| formula | space group | system | method | result |
|---|---|---|---|---|
| InAl$_5$Rb$_4$ | Imm2 | biaxial ε$_∥$ = +1%, (001) plane | r²SCAN | maximum distance from In to its first-shell neighbors 2.904 angstrom; strain perpendicular to the (001) plane -0.179 % |
| brownmillerite-type In$_2$Sr$_2$O$_5$ | - | -1.5% [010] uniaxial strain | HSE | maximum distance from In to its first-shell neighbors 2.274 angstrom; mean transverse strain ε$_{trans}$ 0.500 % |
| In$_2$ScSiS$_2$ | C2/c | 4 GPa | r²SCAN | maximum distance from In to its first-shell neighbors 3.051 angstrom; volume change -6.051 % |
| InLi$_2$Ce | P4/mmm | applied [001]–[100] shear of +4.5% | r²SCAN | maximum distance from In to its first-shell neighbors 3.029 angstrom |
| AlIn$_4$As$_5$ | Cm | biaxial ε$_∥$ = +0.75%, (100) plane | HSE | maximum distance from In to its first-shell neighbors 2.662 angstrom; strain perpendicular to the (100) plane -0.521 % |
| In$_2$O$_3$ | C2/m | 4 GPa | r²SCAN | maximum distance from In to its first-shell neighbors 2.442 angstrom; volume change -2.144 % |
| InSb$_3$S$_2$Te$_4$ | Pm | biaxial ε$_∥$ = +2%, (001) plane | HSE06+D3 | maximum distance from In to its first-shell neighbors 3.580 angstrom; strain perpendicular to the (001) plane -2.272 % |
| Al$_2$In$_2$PAs$_3$ | Cmm2 | - | HSE | maximum distance from In to its first-shell neighbors 2.612 angstrom |
| In$_6$AuNiCoPd | Pm | biaxial ε$_∥$ = +3%, (001) plane | r²SCAN | maximum distance from In to its first-shell neighbors 3.442 angstrom; strain perpendicular to the (001) plane -2.456 % |
| In$_4$PdNi$_3$Sr$_4$ | Pm | biaxial ε$_∥$ = +1%, (010) plane | r²SCAN | maximum distance from In to its first-shell neighbors 2.929 angstrom; strain perpendicular to the (010) plane -1.169 % |
| InCdPt$_{10}$ | Cmmm | biaxial ε$_∥$ = +1.6%, (001) plane | r²SCAN | maximum distance from In to its first-shell neighbors 2.859 angstrom; strain perpendicular to the (001) plane -2.251 % |
| InBiSb$_2$Te$_6$ | Imm2 | - | r²SCAN | maximum distance from In to its first-shell neighbors 3.221 angstrom |